Calculated properties

crystal	space group	system	functional	result
La2Se2HI	Pmm2	+2% biaxial strain in the (100) plane	PBEsol	E(ε) − E(0) 4.592 meV per atom; average in-plane stress (tensile positive) 1.349 GPa
Zr4WC5	R-3m	+1.5% uniaxial strain along [0001]	MACE-MPA-0 (machine-learned potential)	E(ε) − E(0) 3.914 meV per atom; uniaxial tensile stress (negative in compression) 6.567 GPa